Relaxed structures from a DFT study of Si on Al's site next to Si on Al's site in Al2O3 (R-3c)

They can include metastable forms and reference structures, such as a clean host or a free molecule. Learned potentials proposed many of the starting structures, and made any amorphous part.

A periodic cell (Al74O114Si2, charge +2), relaxed in HSE06:
190
Lattice="4.7529 10.9763 -4.3267 7.1293 -9.6043 -4.3267 -11.8822 -1.372 -4.3267" pbc="T T T"
O -0.729 -1.489 -11.899
O 1.647 0.116 -11.901
O -0.924 1.36 -11.894
Al -0.002 -0.009 -11.052
Al 0.004 -2.747 -10.577
Al -2.382 1.368 -10.571
Al 2.371 1.372 -10.572
O -1.667 -5.472 -9.785
O -3.818 -4.125 -9.742
O 0.912 -4.125 -9.737
O -1.649 -2.889 -9.728
O 3.101 -2.858 -9.733
O -4.03 -1.265 -9.729
O 0.726 -1.262 -9.734
O 5.479 -1.263 -9.732
O -1.458 -0.005 -9.73
O 3.296 0.004 -9.737
O -4.034 1.26 -9.733
O 0.726 1.26 -9.73
O 5.477 1.261 -9.74
O -1.648 2.853 -9.737
O 3.102 2.854 -9.733
O -3.835 4.116 -9.735
O 0.922 4.116 -9.738
O -1.646 5.372 -9.743
Al -4.741 -5.485 -8.896
Al 0.011 -5.495 -8.884
Al -2.379 -1.373 -8.892
Al 2.376 -1.375 -8.899
Al 7.129 -1.375 -8.896
Al -4.756 2.747 -8.894
Al -0.003 2.746 -8.899
Al 4.755 2.744 -8.898
Al -2.377 6.852 -8.89
Al -4.76 -8.265 -8.387
Al -2.398 -4.098 -8.388
Al 2.378 -4.117 -8.411
Al -4.75 0.006 -8.414
Al -0.008 -0.005 -8.413
Al 4.759 -0.004 -8.419
Al 9.502 0.001 -8.413
Al -2.38 4.113 -8.415
Al 2.376 4.123 -8.416
Al -4.749 8.234 -8.409
O -0.929 -9.585 -7.597
O -3.108 -8.34 -7.582
O -5.459 -6.752 -7.601
O -0.731 -6.753 -7.577
O -3.292 -5.491 -7.585
O 1.453 -5.491 -7.57
O -5.474 -4.225 -7.575
O -0.741 -4.242 -7.591
O 4.032 -4.229 -7.571
O -3.117 -2.624 -7.569
O 1.646 -2.633 -7.571
O 6.408 -2.64 -7.566
O -0.927 -1.379 -7.574
O 3.826 -1.358 -7.554
O 8.585 -1.381 -7.573
O -5.707 -1.346 -7.559
O -3.107 -0.11 -7.57
O 1.643 -0.111 -7.561
O 6.403 -0.116 -7.571
O -5.501 1.481 -7.573
O 4.027 1.48 -7.563
O 8.777 1.481 -7.568
O -3.304 2.741 -7.571
O 1.458 2.748 -7.559
O 6.206 2.744 -7.567
O -5.493 3.999 -7.567
O -0.726 4.002 -7.571
O 8.784 4.005 -7.575
O -7.869 5.592 -7.569
O -3.105 5.6 -7.573
O 1.649 5.6 -7.566
O -5.679 6.86 -7.579
O -0.92 6.862 -7.567
O -3.105 8.125 -7.573
O -0.713 1.48 -7.55
O 4.014 3.993 -7.548
Al 2.377 1.37 -6.787
Al -7.124 -6.86 -6.736
Al -2.377 -6.86 -6.727
Al 2.385 -6.857 -6.724
Al -4.761 -2.739 -6.724
Al -0.007 -2.75 -6.736
Al 4.753 -2.744 -6.731
Al 9.505 -2.723 -6.728
Al -7.125 1.369 -6.726
Al -2.38 1.372 -6.73
Al 7.132 1.367 -6.733
Al -4.754 5.487 -6.732
Al -0.003 5.493 -6.737
Al 4.755 5.49 -6.734
Al -2.379 9.609 -6.736
Al 2.365 -1.384 -6.253
Al 7.128 -1.372 -6.252
Al 4.771 2.737 -6.256
Si -9.478 2.767 -6.279
Al -0.009 2.755 -6.256
Al 2.377 6.867 -6.254
Al 2.381 -9.606 -6.247
Al -4.75 -5.483 -6.247
Al 0.003 -5.49 -6.242
Al 4.756 -5.485 -6.248
Al -7.134 -1.401 -6.227
Al -2.381 -1.369 -6.248
Al -4.754 2.744 -6.248
Al -2.379 6.86 -6.248
Al 7.133 6.864 -6.249
O 7.978 -5.587 -5.495
O -8.669 1.449 -5.475
O 3.107 -8.118 -5.408
O 0.92 -6.86 -5.404
O 5.71 -6.845 -5.402
O -1.647 -5.601 -5.408
O 3.109 -5.598 -5.407
O -8.778 -3.993 -5.411
O -4.023 -4.002 -5.409
O 0.727 -4 -5.413
O 5.498 -4.009 -5.412
O -6.209 -2.751 -5.405
O -1.454 -2.741 -5.408
O 3.303 -2.737 -5.405
O -8.781 -1.464 -5.417
O -4.037 -1.479 -5.413
O 0.73 -1.473 -5.404
O 5.482 -1.485 -5.406
O -6.454 0.124 -5.423
O -1.646 0.114 -5.407
O 3.079 0.155 -5.362
O -3.839 1.37 -5.409
O 5.665 1.367 -5.404
O -6.415 2.621 -5.407
O -1.644 2.627 -5.403
O 3.087 2.592 -5.358
O -4.03 4.225 -5.407
O 0.729 4.22 -5.4
O 5.456 4.222 -5.384
O -1.453 5.482 -5.407
O 3.293 5.486 -5.398
O 0.74 6.731 -5.384
O 5.477 6.751 -5.408
O 3.109 8.35 -5.413
O 0.921 9.6 -5.409
O 0.975 1.388 -5.348
Al 4.747 -8.228 -4.561
Al -2.376 -4.114 -4.568
Al 2.38 -4.115 -4.568
Al -9.518 0.005 -4.562
Al -4.759 -0.001 -4.569
Al -0.016 -0.009 -4.565
Al 4.773 -0.013 -4.566
Al -2.383 4.111 -4.569
Al 2.369 4.127 -4.61
Al 4.755 8.244 -4.574
Al 2.378 -6.858 -4.083
Al -4.752 -2.744 -4.082
Al 0.005 -2.748 -4.088
Al 4.758 -2.749 -4.084
Al -7.106 1.387 -4.059
Al -2.384 1.37 -4.086
Si 2.386 1.365 -4.144
Al -0.023 5.481 -4.091
Al 4.756 5.508 -4.09
O -5.488 -1.253 -3.255
O 1.534 0.085 -3.297
O 3.919 1.299 -3.297
O 1.688 2.787 -3.278
O 1.647 -5.374 -3.242
O -0.921 -4.116 -3.243
O 3.835 -4.114 -3.246
O -3.102 -2.853 -3.244
O 1.653 -2.842 -3.248
O -0.695 -1.244 -3.238
O 4.029 -1.246 -3.245
O -3.295 -0.003 -3.246
O -5.472 1.261 -3.247
O -0.72 1.252 -3.245
O -3.095 2.855 -3.239
O -0.903 4.104 -3.243
O 3.772 4.117 -3.196
O 1.671 5.297 -3.197
Al -2.375 -1.371 -2.404
Al 2.386 -1.367 -2.403
Al -0.008 2.725 -2.408
Al -0.025 0.01 -1.902
O 0.928 -1.35 -1.104
O -1.656 -0.105 -1.078
O 0.726 1.489 -1.087

A periodic cell (Al74O114Si2, charge -2), relaxed in HSE06:
190
Lattice="4.7529 10.9763 -4.3267 7.1293 -9.6043 -4.3267 -11.8822 -1.372 -4.3267" pbc="T T T"
O -0.739 -1.493 -11.897
O 1.587 0.078 -11.892
O -0.918 1.375 -11.897
Al -0.035 -0.018 -11.052
Al -0.01 -2.749 -10.58
Al -2.372 1.379 -10.58
Al 2.325 1.318 -10.527
O -4 1.261 -9.789
O -1.659 -5.371 -9.725
O -3.836 -4.104 -9.722
O 0.914 -4.103 -9.728
O 3.095 -2.872 -9.733
O -1.656 -2.848 -9.733
O -4.02 -1.26 -9.74
O 0.715 -1.27 -9.73
O 5.474 -1.334 -9.727
O -1.465 -0.004 -9.739
O 3.29 -0.035 -9.689
O 5.583 1.098 -9.653
O 0.689 1.249 -9.724
O 2.913 2.847 -9.653
O -1.638 2.863 -9.744
O -3.822 4.11 -9.742
O 0.861 4.158 -9.727
O -1.663 5.391 -9.739
Al 4.753 2.744 -9.151
Al -4.734 -5.494 -8.902
Al -0.018 -5.437 -8.861
Al -2.396 -1.364 -8.891
Al 2.364 -1.391 -8.881
Al 7.122 -1.388 -8.879
Al -4.761 2.712 -8.922
Al -0.009 2.757 -8.879
Al -2.381 6.879 -8.902
Al -4.744 -8.225 -8.424
Al -2.382 -4.105 -8.413
Al 2.379 -4.129 -8.424
Al -4.788 0.032 -8.394
Al -0.01 0.005 -8.41
Al 4.752 -0.006 -8.364
Al 9.506 -0.012 -8.41
Al -2.376 4.124 -8.417
Al 2.372 4.119 -8.364
Al -4.76 8.221 -8.413
O -3.106 -8.349 -7.562
O -5.481 -6.745 -7.582
O -3.322 -5.466 -7.56
O 1.452 -5.484 -7.562
O -5.482 -4.226 -7.57
O -0.726 -4.158 -7.565
O 4.029 -4.23 -7.582
O -3.104 -2.629 -7.565
O 1.651 -2.637 -7.571
O 6.394 -2.641 -7.571
O -5.658 -1.403 -7.616
O -0.923 -1.358 -7.57
O 3.83 -1.393 -7.567
O 8.587 -1.38 -7.57
O -3.094 -0.118 -7.573
O 1.633 -0.119 -7.581
O -5.326 1.529 -7.641
O -0.735 1.485 -7.57
O 4.011 1.481 -7.601
O 8.791 1.473 -7.581
O 6.218 2.732 -7.601
O -3.231 2.777 -7.567
O -5.462 4.034 -7.616
O -0.731 4.015 -7.571
O 4.03 4.018 -7.601
O 8.797 4.013 -7.567
O -7.857 5.611 -7.573
O -3.105 5.597 -7.57
O 1.632 5.611 -7.567
O -5.677 6.858 -7.565
O -0.924 6.857 -7.582
O -3.112 8.087 -7.56
O -1.035 -9.795 -7.487
O -0.836 -6.555 -7.487
O 6.412 -0.143 -7.549
O 1.424 2.75 -7.549
Si 0 -8.233 -7.276
Al -7.127 -6.857 -6.729
Al -2.468 -6.829 -6.668
Al 2.449 -6.797 -6.668
Al 9.502 -2.755 -6.735
Al -4.763 -2.729 -6.737
Al 0.002 -2.705 -6.725
Al 4.755 -2.748 -6.729
Al -2.383 1.38 -6.735
Al 2.379 1.367 -6.728
Al 7.132 1.376 -6.728
Al -4.761 5.471 -6.737
Al -0.004 5.488 -6.729
Al 4.748 5.488 -6.728
Al -2.358 9.509 -6.668
Al -7.15 -1.338 -6.363
Al -9.466 2.744 -6.363
Al -4.773 2.709 -6.363
Al -4.785 -5.455 -6.254
Al 4.798 -5.478 -6.254
Al -2.375 -1.362 -6.254
Al 2.381 -1.38 -6.254
Al 4.753 2.744 -6.324
Al -2.39 6.815 -6.254
Al 2.368 6.86 -6.254
Al 2.448 -9.622 -6.201
Al -0.021 -5.417 -6.201
Al 7.127 -1.367 -6.238
Al 0.006 2.743 -6.238
Al 7.126 6.855 -6.238
O -6.273 0.038 -5.51
O 3.092 0.089 -5.463
O -8.712 1.297 -5.51
O -6.402 2.78 -5.51
O 3.284 5.509 -5.463
O 3.138 -8.11 -5.362
O 5.693 -6.861 -5.406
O -1.675 -5.576 -5.362
O 3.171 -5.569 -5.4
O 7.878 -5.603 -5.42
O -8.787 -4.015 -5.395
O -4.034 -3.989 -5.406
O 0.738 -3.966 -5.398
O 5.501 -4 -5.412
O 3.299 -2.758 -5.417
O -6.217 -2.725 -5.42
O -1.457 -2.73 -5.404
O -8.779 -1.496 -5.399
O -4.01 -1.485 -5.401
O 0.73 -1.475 -5.412
O 5.471 -1.489 -5.415
O -1.638 0.113 -5.406
O -3.821 1.377 -5.398
O 0.919 1.367 -5.413
O 5.681 1.373 -5.449
O -1.636 2.629 -5.395
O 3.102 2.626 -5.449
O -4.038 4.21 -5.42
O 0.728 4.238 -5.415
O 5.476 4.232 -5.449
O -1.461 5.467 -5.412
O 0.715 6.754 -5.417
O 5.478 6.752 -5.413
O 3.111 8.337 -5.412
O 0.95 9.575 -5.398
O 1.01 -6.691 -5.326
Si -7.129 1.371 -5.118
Al 4.775 -8.234 -4.554
Al -2.386 -4.097 -4.554
Al 2.393 -4.115 -4.552
Al 0.017 0.012 -4.565
Al 4.73 0.022 -4.596
Al -2.39 4.102 -4.575
Al 2.408 4.124 -4.596
Al 4.755 8.211 -4.565
Al -9.541 -0.041 -4.535
Al -4.7 -0.011 -4.535
Al -4.764 -2.741 -4.097
Al 0.01 -2.738 -4.083
Al 4.761 -2.749 -4.09
Al -2.363 1.371 -4.086
Al 2.422 1.386 -4.067
Al 4.742 5.441 -4.067
Al -0.008 5.483 -4.09
Al 2.382 -6.859 -4.038
O -0.919 -4.1 -3.254
O 3.987 1.103 -3.314
O 1.614 2.856 -3.289
O 3.715 4.227 -3.314
O 1.671 -5.353 -3.222
O 3.843 -4.119 -3.245
O -3.109 -2.856 -3.244
O 1.654 -2.851 -3.244
O -5.475 -1.26 -3.235
O -0.714 -1.267 -3.243
O 4.021 -1.335 -3.241
O -3.238 -0.037 -3.238
O 1.446 -0.006 -3.246
O -5.259 1.256 -3.16
O -0.724 1.258 -3.239
O -3.072 2.865 -3.234
O -0.918 4.116 -3.244
O 1.587 5.417 -3.241
Al -2.343 -1.394 -2.398
Al 2.387 -1.37 -2.408
Al 0.018 2.744 -2.41
Al 0.009 -0.007 -1.927
O 0.918 -1.383 -1.08
O -1.635 -0.119 -1.077
O 0.72 1.47 -1.074

A periodic cell (Al74O114Si2, charge +2), relaxed in DD-r2SCAN (32.2% exact exchange):
190
Lattice="4.7188 10.8976 -4.2966 7.0782 -9.5354 -4.2966 -11.797 -1.3622 -4.2966" pbc="T T T"
O -0.724 -1.478 -11.816
O 1.635 0.114 -11.819
O -0.916 1.35 -11.811
Al -0.001 -0.009 -10.974
Al 0.005 -2.727 -10.504
Al -2.364 1.358 -10.498
Al 2.354 1.362 -10.5
O -1.655 -5.433 -9.716
O -3.791 -4.096 -9.674
O 0.905 -4.095 -9.67
O -1.636 -2.868 -9.66
O 3.08 -2.837 -9.666
O -4 -1.257 -9.662
O 0.722 -1.254 -9.666
O 5.441 -1.254 -9.665
O -1.447 -0.005 -9.663
O 3.272 0.003 -9.669
O -4.004 1.251 -9.666
O 0.722 1.252 -9.662
O 5.439 1.253 -9.672
O -1.635 2.832 -9.669
O 3.081 2.833 -9.665
O -3.808 4.086 -9.667
O 0.915 4.086 -9.67
O -1.633 5.334 -9.675
Al 0.011 -5.455 -8.821
Al -4.707 -5.446 -8.833
Al -2.361 -1.364 -8.83
Al 2.36 -1.365 -8.836
Al 7.078 -1.365 -8.833
Al -4.721 2.727 -8.831
Al -0.003 2.726 -8.836
Al 4.721 2.725 -8.835
Al -2.36 6.803 -8.828
Al 2.362 -4.088 -8.354
Al -4.716 0.006 -8.356
Al -0.007 -0.005 -8.356
Al 4.725 -0.004 -8.361
Al 9.435 0.001 -8.356
Al -2.363 4.084 -8.357
Al 2.359 4.093 -8.358
Al -4.715 8.175 -8.351
Al -4.725 -8.205 -8.331
Al -2.379 -4.069 -8.331
O -0.921 -9.517 -7.544
O -3.086 -8.279 -7.529
O -5.42 -6.704 -7.548
O -0.726 -6.705 -7.524
O -3.267 -5.452 -7.532
O 1.444 -5.452 -7.518
O -5.435 -4.194 -7.522
O -0.735 -4.21 -7.538
O 4.003 -4.199 -7.519
O -3.095 -2.607 -7.517
O 1.634 -2.614 -7.518
O 6.362 -2.622 -7.514
O -0.919 -1.369 -7.521
O 8.525 -1.371 -7.521
O -5.665 -1.337 -7.506
O 3.8 -1.348 -7.501
O -3.084 -0.109 -7.517
O 1.632 -0.11 -7.508
O 6.357 -0.114 -7.518
O -5.461 1.47 -7.52
O -0.708 1.469 -7.497
O 3.998 1.469 -7.51
O 8.714 1.47 -7.516
O -3.279 2.721 -7.519
O 1.449 2.728 -7.506
O 6.162 2.724 -7.514
O -5.454 3.971 -7.514
O -0.721 3.974 -7.518
O 3.985 3.965 -7.496
O 8.721 3.976 -7.522
O -7.812 5.55 -7.516
O -3.082 5.559 -7.521
O 1.637 5.559 -7.514
O -5.637 6.811 -7.526
O -0.912 6.813 -7.515
O -3.083 8.067 -7.52
Al -7.073 -6.811 -6.688
Al -2.36 -6.811 -6.679
Al 2.368 -6.808 -6.677
Al -4.726 -2.72 -6.676
Al -0.006 -2.73 -6.688
Al 4.719 -2.725 -6.683
Al 9.437 -2.703 -6.681
Al -7.073 1.359 -6.679
Al -2.362 1.362 -6.683
Al 2.36 1.36 -6.738
Al 7.082 1.358 -6.685
Al -4.719 5.447 -6.684
Al -0.003 5.453 -6.689
Al 4.721 5.451 -6.686
Al -2.362 9.539 -6.688
Al 2.364 -9.537 -6.204
Al 0.003 -5.451 -6.2
Al -4.715 -5.444 -6.204
Al 4.722 -5.446 -6.206
Al -7.082 -1.391 -6.185
Al -2.364 -1.359 -6.206
Al 2.349 -1.374 -6.21
Al 7.077 -1.362 -6.21
Si -9.41 2.747 -6.234
Al -4.719 2.725 -6.206
Al -0.009 2.734 -6.213
Al 4.736 2.717 -6.213
Al -2.361 6.811 -6.205
Al 2.36 6.818 -6.211
Al 7.082 6.814 -6.206
O 7.922 -5.547 -5.455
O 3.085 -8.06 -5.37
O 0.913 -6.811 -5.367
O 5.668 -6.796 -5.365
O -1.635 -5.56 -5.37
O 3.087 -5.558 -5.369
O -8.714 -3.966 -5.373
O -3.993 -3.974 -5.371
O 0.722 -3.972 -5.375
O 5.459 -3.981 -5.374
O -6.165 -2.731 -5.368
O -1.444 -2.721 -5.371
O 3.279 -2.718 -5.368
O -8.717 -1.453 -5.379
O -4.007 -1.468 -5.375
O 0.726 -1.461 -5.367
O 5.443 -1.474 -5.369
O -6.407 0.123 -5.385
O -1.634 0.112 -5.37
O -8.606 1.439 -5.435
O -3.812 1.36 -5.371
O 5.623 1.357 -5.366
O -6.368 2.604 -5.37
O -1.632 2.609 -5.366
O -4 4.194 -5.369
O 0.725 4.188 -5.362
O -1.443 5.443 -5.369
O 3.269 5.446 -5.36
O 5.439 6.703 -5.371
O 3.087 8.289 -5.375
O 0.914 9.531 -5.371
O 3.056 0.153 -5.323
O 0.967 1.379 -5.31
O 3.067 2.573 -5.319
O 5.418 4.19 -5.347
O 0.736 6.683 -5.347
Al 2.353 4.097 -4.577
Al 4.713 -8.169 -4.528
Al -2.359 -4.084 -4.535
Al 2.363 -4.085 -4.535
Al -9.449 0.004 -4.529
Al -4.725 -0.001 -4.536
Al -0.016 -0.009 -4.533
Al 4.739 -0.013 -4.534
Al -2.365 4.082 -4.536
Al 4.722 8.184 -4.542
Al 2.361 -6.809 -4.055
Al -4.718 -2.724 -4.054
Al 0.005 -2.729 -4.06
Al 4.724 -2.73 -4.057
Al -2.366 1.36 -4.058
Si 2.368 1.355 -4.113
Al -0.021 5.442 -4.063
Al 4.722 5.468 -4.062
Al -7.056 1.376 -4.032
O 1.523 0.085 -3.272
O 3.891 1.29 -3.272
O 1.677 2.765 -3.253
O 1.636 -5.336 -3.219
O -0.913 -4.087 -3.22
O 3.809 -4.085 -3.223
O -3.079 -2.832 -3.221
O 1.641 -2.821 -3.226
O -5.448 -1.245 -3.232
O -0.691 -1.236 -3.216
O 4 -1.238 -3.223
O -3.27 -0.003 -3.224
O -0.714 1.244 -3.223
O -5.434 1.253 -3.224
O -3.072 2.834 -3.216
O -0.895 4.075 -3.22
O 3.745 4.087 -3.173
O 1.659 5.259 -3.174
Al -2.358 -1.361 -2.387
Al 2.369 -1.358 -2.385
Al -0.008 2.705 -2.39
Al -0.023 0.009 -1.89
O 0.921 -1.341 -1.095
O -1.643 -0.104 -1.071
O 0.722 1.478 -1.08

A periodic cell (Al74O114Si2, charge -2), relaxed in DD-r2SCAN (32.2% exact exchange):
190
Lattice="4.7188 10.8976 -4.2966 7.0782 -9.5354 -4.2966 -11.797 -1.3622 -4.2966" pbc="T T T"
O -0.735 -1.481 -11.815
O 1.576 0.077 -11.81
O -0.912 1.366 -11.815
Al -0.035 -0.017 -10.975
Al -0.01 -2.729 -10.508
Al 2.308 1.31 -10.456
Al -2.356 1.369 -10.508
O -1.648 -5.332 -9.658
O -3.81 -4.075 -9.655
O 0.907 -4.073 -9.661
O 3.073 -2.85 -9.666
O -1.644 -2.827 -9.666
O -3.992 -1.252 -9.673
O 0.71 -1.26 -9.664
O 5.435 -1.326 -9.66
O -1.456 -0.003 -9.672
O 0.683 1.241 -9.658
O -3.972 1.252 -9.72
O -1.627 2.842 -9.677
O -3.796 4.081 -9.675
O 0.853 4.129 -9.66
O -1.652 5.353 -9.672
O 3.265 -0.034 -9.624
O 5.544 1.089 -9.585
O 2.889 2.826 -9.585
Al 4.718 2.724 -9.102
Al -4.729 2.694 -8.86
Al -4.701 -5.454 -8.84
Al -0.019 -5.398 -8.801
Al -2.379 -1.354 -8.83
Al 2.348 -1.38 -8.819
Al 7.071 -1.377 -8.817
Al -0.01 2.737 -8.817
Al -2.365 6.829 -8.84
Al -4.71 -8.166 -8.367
Al -2.366 -4.075 -8.356
Al 2.361 -4.098 -8.367
Al -0.011 0.005 -8.353
Al 9.437 -0.012 -8.353
Al -2.361 4.095 -8.361
Al -4.726 8.162 -8.356
Al -4.755 0.032 -8.338
Al 4.718 -0.005 -8.308
Al 2.355 4.089 -8.308
O -5.617 -1.395 -7.565
O -5.291 1.517 -7.586
O -5.422 4.007 -7.565
O -3.084 -8.288 -7.511
O -5.443 -6.697 -7.53
O -3.298 -5.426 -7.508
O 1.442 -5.445 -7.511
O -5.444 -4.195 -7.519
O 3.999 -4.198 -7.53
O -0.722 -4.129 -7.513
O -3.082 -2.611 -7.514
O 1.638 -2.619 -7.519
O 6.348 -2.623 -7.519
O 3.802 -1.382 -7.516
O 8.526 -1.37 -7.519
O -0.916 -1.349 -7.518
O -3.074 -0.116 -7.521
O 1.621 -0.117 -7.529
O 6.365 -0.142 -7.497
O -0.731 1.474 -7.519
O 3.98 1.469 -7.549
O 8.727 1.463 -7.529
O 1.413 2.731 -7.497
O 6.174 2.713 -7.549
O -3.209 2.756 -7.516
O -0.728 3.987 -7.519
O 4 3.991 -7.549
O 8.733 3.984 -7.516
O -7.802 5.569 -7.521
O -3.084 5.556 -7.519
O 1.62 5.571 -7.516
O -5.636 6.809 -7.514
O -0.917 6.808 -7.53
O -3.091 8.03 -7.508
O -1.025 -9.722 -7.437
O -0.829 -6.512 -7.437
Si -0.001 -8.173 -7.241
Al -7.077 -6.808 -6.682
Al -4.728 -2.71 -6.69
Al 0.002 -2.686 -6.678
Al 4.72 -2.728 -6.682
Al 9.434 -2.734 -6.688
Al -2.367 1.369 -6.688
Al 2.362 1.358 -6.682
Al 7.08 1.366 -6.682
Al -4.728 5.433 -6.69
Al -0.004 5.448 -6.682
Al 4.713 5.448 -6.682
Al -2.45 -6.779 -6.621
Al 2.432 -6.749 -6.621
Al -2.342 9.441 -6.621
Al -7.098 -1.33 -6.319
Al -9.401 2.725 -6.319
Al -4.738 2.692 -6.319
Al 4.718 2.724 -6.285
Al 2.43 -9.554 -6.16
Al -4.751 -5.416 -6.212
Al -0.02 -5.379 -6.16
Al 4.763 -5.438 -6.212
Al -2.359 -1.352 -6.212
Al 2.363 -1.37 -6.211
Al 7.075 -1.357 -6.197
Al 0.005 2.723 -6.197
Al -2.373 6.767 -6.212
Al 2.351 6.811 -6.211
Al 7.074 6.806 -6.197
O -6.227 0.035 -5.476
O -8.654 1.288 -5.476
O -6.356 2.763 -5.476
O 5.65 -6.811 -5.369
O 7.82 -5.561 -5.383
O 3.148 -5.528 -5.363
O -8.724 -3.986 -5.359
O -4.005 -3.961 -5.369
O 5.461 -3.971 -5.376
O 0.732 -3.938 -5.361
O -6.173 -2.706 -5.383
O -1.447 -2.71 -5.367
O 3.274 -2.738 -5.38
O -8.716 -1.485 -5.362
O -3.981 -1.474 -5.364
O 0.724 -1.463 -5.375
O 5.432 -1.478 -5.379
O -1.627 0.112 -5.37
O 3.07 0.089 -5.423
O -3.795 1.368 -5.362
O 0.911 1.357 -5.376
O 5.638 1.363 -5.412
O -1.625 2.611 -5.359
O 3.079 2.608 -5.412
O -4.009 4.18 -5.383
O 0.723 4.207 -5.379
O 5.437 4.202 -5.412
O -1.451 5.429 -5.376
O 3.26 5.469 -5.423
O 0.71 6.706 -5.38
O 5.438 6.704 -5.376
O 3.089 8.277 -5.375
O 0.942 9.507 -5.361
O 3.115 -8.053 -5.327
O 1.003 -6.64 -5.289
O -1.663 -5.536 -5.327
Si -7.079 1.362 -5.101
Al 4.697 0.023 -4.563
Al 2.39 4.093 -4.563
Al 4.739 -8.174 -4.522
Al -2.37 -4.068 -4.522
Al 2.375 -4.085 -4.521
Al -9.473 -0.041 -4.504
Al -4.666 -0.01 -4.504
Al 0.017 0.012 -4.533
Al -2.373 4.073 -4.543
Al 4.72 8.152 -4.533
Al -4.73 -2.721 -4.07
Al 0.009 -2.718 -4.056
Al 4.726 -2.728 -4.064
Al -2.347 1.362 -4.059
Al -0.008 5.444 -4.064
Al 2.363 -6.809 -4.011
Al 2.404 1.377 -4.041
Al 4.709 5.402 -4.041
O 3.958 1.098 -3.289
O 1.6 2.837 -3.268
O 3.69 4.195 -3.289
O 1.658 -5.314 -3.201
O -0.912 -4.071 -3.232
O 3.816 -4.088 -3.223
O -3.087 -2.834 -3.222
O 1.641 -2.829 -3.222
O -5.438 -1.251 -3.214
O -0.711 -1.258 -3.221
O 3.991 -1.324 -3.219
O -3.216 -0.036 -3.216
O 1.436 -0.005 -3.224
O -0.721 1.25 -3.217
O -3.051 2.844 -3.212
O -0.912 4.087 -3.222
O 1.576 5.378 -3.219
O -5.226 1.249 -3.141
Al -2.328 -1.384 -2.381
Al 2.369 -1.36 -2.391
Al 0.017 2.725 -2.394
Al 0.008 -0.006 -1.915
O 0.91 -1.372 -1.073
O -1.624 -0.117 -1.07
O 0.714 1.46 -1.068
